Simulation summary

## SiAsSe₃ (space group R3̄, No. 148)
r²SCAN+rVV10 results
mh* (ab plane): 1.5 m₀
effective hole mass along the crystallographic c axis: 0.34 m₀

## Ba₂CdO₂Br₂ (space group C2/m, No. 12)
r²SCAN+rVV10 results
mh* (8° from a): 3.9 m₀
b-axis hole effective mass: 4.0 m₀
effective mass of holes at 8° to the ab-plane normal: 11 m₀

## BaSrZrO₄ (space group I4mm, No. 107)
r²SCAN results
mh* (ab plane): 5.0 m₀
effective hole mass along the crystallographic c axis: 1.4 m₀

## Tl₂PbNiF₆ (space group Pmmn, No. 59)
r²SCAN+U results
b-axis hole effective mass: 0.88 m₀
mh* along a: 3.4 m₀
effective hole mass along the crystallographic c axis: 5.8 m₀

## PdPBr3 (space group C2/m)
r²SCAN+rVV10 results
effective mass of holes at 7° to the ab-plane normal: 1.1 m₀
b-axis hole effective mass: 3.1 m₀
mh* (7° from a): 7.0 m₀

## RbMn(NO₂)₃ (space group R3, No. 146)
r²SCAN+U results
mh* (ab plane): 7.3 m₀
effective hole mass along the crystallographic c axis: 4.9 m₀

## NaLiV2O6 (space group C2/c)
r²SCAN results
hole effective mass at 12° from the normal to the bc plane: 5.2 m₀
effective mass of holes at 12° to the c-axis: 32 m₀
b-axis hole effective mass: 34 m₀

## RhVO4 (space group Cmcm)
r²SCAN results
mh* along a: 0.94 m₀
effective hole mass along the crystallographic c axis: 2.1 m₀
b-axis hole effective mass: 6.2 m₀

## TlSmMo₂O₈ (space group Pbcn, No. 60)
r²SCAN results
mh* along a: 2.3 m₀
effective hole mass along the crystallographic c axis: 3.8 m₀

## NiSbAsO₆ (space group P3̄1c, No. 163)
r²SCAN+U results
mh* (ab plane): 7.7 m₀
effective hole mass along the crystallographic c axis: 1.5 m₀

## C₂₄H₂₃NO₅S (space group P1, No. 1)
r²SCAN+rVV10 results
hole mass along an axis tilted 2° from [110]: 6.9 m₀

## Ba3Y2MoO9 (space group Immm)
r²SCAN results
b-axis hole effective mass: 0.27 m₀

## RbCe2Cl6 (space group C2/c)
r²SCAN+U results
effective mass of holes at 2° to the c-axis: 16 m₀
b-axis hole effective mass: 28 m₀

## FrBiCdCl₆ (space group P312, No. 149)
r²SCAN+rVV10 results
mh* (ab plane): 28 m₀
effective hole mass along the crystallographic c axis: 20 m₀

## MgMnSnO4 (space group Imma)
r²SCAN+U results
mh* along a: 1.6 m₀
b-axis hole effective mass: 2.4 m₀

## KNaCuP₂O₇ (space group P2₁/c, No. 14)
r²SCAN results
mh* along a: 27 m₀

## LaCoIrO6 (space group P312)
r²SCAN+U results
mh* (ab plane): 14 m₀
effective hole mass along the crystallographic c axis: 7.7 m₀

## Ba₂Al₂S₅ (space group C2/c, No. 15)
r²SCAN+rVV10 results
mh* (7° from a): 2.0 m₀
b-axis hole effective mass: 2.0 m₀
effective mass of holes at 7° to the ab-plane normal: 7.4 m₀

## BaLaSi4N7 (space group P63mc)
r²SCAN results
mh* (ab plane): 5.0 m₀
effective hole mass along the crystallographic c axis: 1.0 m₀

## Na₄OIBr (space group I4mm, No. 107)
r²SCAN results
mh* (ab plane): 4.4 m₀

## YZnInTe₃ (space group Cmcm, No. 63)
r²SCAN+rVV10 results
b-axis hole effective mass: 0.34 m₀
mh* along a: 0.40 m₀
effective hole mass along the crystallographic c axis: 0.87 m₀

## TlCoNbSe₃ (space group P2₁/m, No. 11)
r²SCAN results
b-axis hole effective mass: 1.4 m₀
hole effective mass at 13° from the normal to the bc plane: 2.3 m₀
effective mass of holes at 13° to the c-axis: 3.6 m₀

## NiFe2(PO4)2 (space group P21/c)
r²SCAN+U results
effective hole mass along the crystallographic c axis: 28 m₀

## K₂MgO₂ (space group Ibam, No. 72)
r²SCAN results
b-axis hole effective mass: 1.9 m₀
effective hole mass along the crystallographic c axis: 2.4 m₀
mh* along a: 6.1 m₀

## La₂MnRhO₆ (space group C2/m, No. 12)
r²SCAN+U results
effective hole mass mh along the reciprocal axis a*: 0.77 m₀
effective hole mass along the crystallographic c axis: 4.2 m₀
b-axis hole effective mass: 6.4 m₀

## BaBOF₃ (space group P2₁/c, No. 14)
r²SCAN results
hole effective mass at 28° from the normal to the bc plane: 3.9 m₀
effective mass of holes at 28° to the c-axis: 7.6 m₀

## NaCeScCl₆ (space group C2/c, No. 15)
r²SCAN+U results
b-axis hole effective mass: 4.4 m₀
mh* (12° from a): 12 m₀

## Ba₅Re₃O₁₅(NO₃) (space group P6₃cm, No. 185)
r²SCAN results
mh* (ab plane): 21 m₀
effective hole mass along the crystallographic c axis: 9.7 m₀

## GdY3(PO4)4 (space group Cm)
r²SCAN results
b-axis hole effective mass: 2.4 m₀
hole effective mass along [101̄]: 2.6 m₀
hole effective mass along [101]: 8.6 m₀

## Na2PdSe2 (space group Immm)
r²SCAN results
effective hole mass along the crystallographic c axis: 0.97 m₀
b-axis hole effective mass: 0.98 m₀
mh* along a: 1.5 m₀

## MgZr₂O₅ (space group Cmcm, No. 63)
r²SCAN results
effective hole mass along the crystallographic c axis: 0.59 m₀
b-axis hole effective mass: 7.2 m₀
mh* along a: 17 m₀

## TlFeI3 (space group Pnma)
r²SCAN+U+rVV10 results
b-axis hole effective mass: 0.62 m₀
mh* along a: 0.89 m₀
effective hole mass along the crystallographic c axis: 2.2 m₀